DFT results

freestanding HfO2 membrane with (111) faces and 6 cation layers, derived from the polar oIII polymorph (Pca2_1), polar along c, 1×2 in-plane supercell, 2 ion pairs adsorbed (OH⁻ on the positive side, H⁺ on the negative side), 2 substitutional lanthanum on hafnium sites and 1 oxygen vacancy per 90 Å² supercell, dopants in the cation plane nearest the positive polar surface by LDA on r2SCAN+rVV10 geometries (remark: not checked against measurements; sensitive to the arrangement of H) -> vacuum-level offset of the doped film minus that of the undoped film (positively polarized surface relative to negatively polarized surface) -0.26 eV
a free-standing (001) film of 6 cation layers cut from polar orthorhombic (Pca21) Hf0.5Zr0.5O2, polar axis c, Hf and Zr in alternate planes, 1×2 cell, with 2 × (OH⁻ added on the positive face and H⁺ added on the negative face), doped with 1 Ce for Hf per 53 Å² cell, dopants in the outermost cation layer at the polarization's positive face by PBEsol on r2SCAN+rVV10 geometries (remark: not checked against measurements; sensitive to the arrangement of H) -> vacuum-level offset of the doped film minus that of the undoped film (positively polarized surface relative to negatively polarized surface) 0.05 eV